Q: What does r2SCAN with HSE06 band edges give for AlGaAs2 (001) contacted by Sn (remark: this method failed a lab check: a barrier's change between two contacts on one III–V crystal; this method failed a lab check: a barrier's change between two nitrides or other such compounds on Si or Ge)?
A: The Schottky barrier Φn is 0.831 eV and the Schottky barrier Φp is 0.908 eV.

Task: estimate the r2SCAN+rVV10 with HSE06 band edges result for Fm-3m Co2MnSi(111) on P-3m1 La2O2S(0001) (remark: this method failed a lab check: a barrier's change between two metals on one substrate).
Answer: Schottky barrier Φn 1.21 eV and Schottky barrier Φp 2.87 eV

Task: estimate the r2SCAN+rVV10 with HSE06 band edges result for the CaTiO3 (001)/Pt (111) interface.
Answer: Schottky barrier Φn 0.837 eV

Task: estimate the r2SCAN+rVV10 with HSE06 band edges result for the SnO2 (110)/Tl (0001) interface.
Answer: Schottky barrier Φn -0.456 eV

Q: What does r2SCAN+rVV10 with HSE06 band edges give for orthorhombic Fe3C (110) on top of rhombohedral RbLaS2 (10-14) (remark: this method failed a lab check: a barrier's change between two metals on one substrate)?
A: The Schottky barrier Φn is 0.901 eV and the Schottky barrier Φp is 2.53 eV.

Q: What does r2SCAN+rVV10 with HSE06 band edges give for P4/mbm Nb3B2(100) on P21/c La2SiO5(100), fit 2 (remark: this method failed a lab check: a barrier's change between two metals on one substrate)?
A: The Schottky barrier Φn is 2.01 eV and the Schottky barrier Φp is 4.23 eV.

Q: What does r2SCAN+rVV10 with HSE06 band edges give for an Al (111) contact to MoSi2N4 monolayer (remark: this method failed a lab check: a barrier's change between two contacts, against spectra)?
A: The Schottky barrier Φn is 0.212 eV and the Schottky barrier Φp is 2.17 eV.

Task: estimate the r2SCAN+rVV10 with HSE06 band edges result for monolayer WSe2 on Os(0001) (remark: this method failed a lab check: a barrier's change between two contacts, against spectra).
Answer: Schottky barrier Φn 0.863 eV and Schottky barrier Φp 0.886 eV

Task: estimate the r2SCAN+rVV10 with HSE06 band edges result for P63/mmc Lu(0001) on P63/mmc WS2(0001), fit 2 (remark: this method failed a lab check: a barrier's change between two metals on one substrate).
Answer: Schottky barrier Φn 0.553 eV and Schottky barrier Φp 0.951 eV

Task: estimate the r2SCAN+rVV10 with HSE06 band edges result for tetragonal NbAs (101) on top of orthorhombic AlTaO4 (010) (remark: this method failed a lab check: a barrier's change between two metals on one substrate).
Answer: Schottky barrier Φn 1.17 eV and Schottky barrier Φp 3.81 eV

Task: estimate the r2SCAN+rVV10 with HSE06 band edges result for cubic RhSi (100) on top of rhombohedral RbIO3 (11-20), lattice match 2 (remark: this method failed a lab check: a barrier's change between two metals on one substrate).
Answer: Schottky barrier Φn 1.19 eV and Schottky barrier Φp 2.40 eV

Q: What does r2SCAN+rVV10 with HSE06 band edges give for tetragonal InBi (102) on top of α-BiNbO4 (010) (remark: this method failed a lab check: a barrier's change between two metals on one substrate)?
A: The Schottky barrier Φn is 1.32 eV and the Schottky barrier Φp is 2.82 eV.

Q: What does r2SCAN+rVV10 with HSE06 band edges give for antiperovskite Ti3AlC (100) on top of cubic LaAlO3 (110) (remark: this method failed a lab check: a barrier's change between two metals on one substrate)?
A: The Schottky barrier Φn is 0.437 eV and the Schottky barrier Φp is 4.43 eV.

Q: What does r2SCAN+rVV10 with HSE06 band edges give for fcc Cu (111) on top of chalcopyrite MgGeAs2 (001) (remark: this method failed a lab check: a barrier's change between two metals on one substrate)?
A: The Schottky barrier Φn is 1.11 eV and the Schottky barrier Φp is 0.398 eV.

Task: estimate the r2SCAN+rVV10 with HSE06 band edges result for cubic LuMg (100) on top of tetragonal ZnGeAs2 (100) (remark: this method failed a lab check: a barrier's change between two metals on one substrate).
Answer: Schottky barrier Φn 0.943 eV and Schottky barrier Φp 0.0784 eV

Task: estimate the r2SCAN+rVV10 with HSE06 band edges result for a Ti (0001) contact to arsenene monolayer (remark: the sheet didn't stay whole; this method failed a lab check: a barrier's change between two contacts, against spectra).
Answer: Schottky barrier Φn 1.17 eV and Schottky barrier Φp 0.940 eV